Computed values

At the hybrid DFT (HSE06) level, C on La's site in hexagonal La2O3 [P-3m1] (charge +3, spin 1, about C1 symmetry, nucleus: La with 7 O at 2.29 to 2.71 Å, 6.38 Å from the atom with the most spin) (remark: a lower, rearranged state exists; not fully relaxed; the isotropic part lacks core polarization) shows a ¹³⁹La isotropic hyperfine coupling constant of 5.64 MHz and a ¹³⁹La dipolar hyperfine term A_dip (A∥ = A_iso + 2A_dip) of 17.4 MHz.